Simulation summary

Y2ScInN4 [P2/m], -1.6% (001) biaxial strain | DFT-r2SCAN | electron band mass 0.31 m_e
CdPTe3 [C2/m], uniaxially strained by -2.25% along [100] | PBE+D3(BJ) (remark: doubtful: the gap is so narrow that the bands may be inverted) | electron band mass 0.31 m_e
ordered Sc0.75In0.25N [P2_1/m], uniaxially strained by -0.75% along [100] | DFT-PBE | electron band mass 0.48 m_e
AgCuBr2 [R-3m] | DFT-r2SCAN | electron band mass 0.21 m_e
GeSi5N8 [Pm], -1% uniaxial strain along [010] | DFT-r2SCAN (remark: doubtful) | electron band mass 0.46 m_e
MgZn2O3 [P3m1], uniaxially strained by -2% along [1-100] | DFT-PBEsol | electron band mass 0.22 m_e
WMo3SSe7, 2D sheet, isotropic in-plane strain of +1% | LAK | electron band mass 0.44 m_e
ordered PbS0.5Se0.5 [Pmm2] | DFT-PBE | electron band mass 0.13 m_e
Zn4GeSiO8 [I-4] | DFT (LDA) | electron band mass 0.30 m_e
B4 magnesium oxide, at a pressure of 3 GPa | WC | electron band mass 0.35 m_e
MoSSe [Cm], +1% (100) biaxial strain | vdW-DF2 | electron band mass 0.78 m_e
ordered Hf0.5Zr0.5S2, 2D sheet | DFT (LDA) (remark: doubtful) | electron band mass 0.39 m_e
distrontium silicide (Sr2Si) [Pnma] | DFT-PBEsol (remark: doubtful: the gap is so narrow that the bands may be inverted) | electron band mass 0.14 m_e
Ga8PAs6Sb [Pmm2] | PBEsol+D3(BJ) | electron band mass 0.03 m_e
ScInGa2O6 [R3], -1.5% (0001) biaxial strain | DFT-PBEsol | electron band mass 0.31 m_e
RbCaBr2I [Pmma] | AM05 | electron band mass 0.34 m_e
Pb2SnTiO6 [P4/mmm] | DFT-PBEsol | electron band mass 0.29 m_e
Y7GaN8 [P3m1], same cell size and shape as In7GaN8 | DFT-PBEsol | electron band mass 0.39 m_e
LiLa4AgO8 [Cmmm] | vdW-DF-cx | electron band mass 2.27 m_e
Hf2ZrTiO8 [R3m], at a pressure of 4 GPa | DFT-PBE | electron band mass 2.51 m_e
ScAlO3 [C2/c] | DFT-PBE | electron band mass 2.36 m_e
BaTiO3 [Amm2], +1.5% uniaxial strain along [100] | DFT (LDA) | electron band mass 0.80 m_e; vs experimental value: BaTiO3 (P4mm): electron mass = 6.5 m_e (n-type)
Li7TaAs4 [C2/c] | rSCAN | electron band mass 0.70 m_e
InB2N3 [Amm2] | revPBE | electron band mass 0.45 m_e
K4SnS4 [P-43m], -1.5% biaxial strain in the (001) plane | PBEsol+D3(BJ) | electron band mass 0.46 m_e
InSc2AlN4 [P-4m2], +1.5% biaxial strain in the (001) plane | DFT (LDA) | electron band mass 0.33 m_e
Cd6ZnSTe6 [Cm], +0.5% (100) biaxial strain | DFT-PBE | electron band mass 0.07 m_e
MgCdZn2S4 [P3m1], uniaxially strained by -3% along [0001] | DFT-PBEsol | electron band mass 0.16 m_e
Al2AsSb [P-4m2] | DFT (LDA) | electron band mass 0.13 m_e
CsCu2Br3 [Cmcm] | DFT-r2SCAN | electron band mass 0.35 m_e
ordered PbSe0.5Te0.5 [Pmn2_1] | r2SCAN+rVV10 | electron band mass 0.16 m_e
GaAl3P3As [R3m], ε = +2.4% along [0001], all other strain components zero | DFT (LDA) | electron band mass 0.33 m_e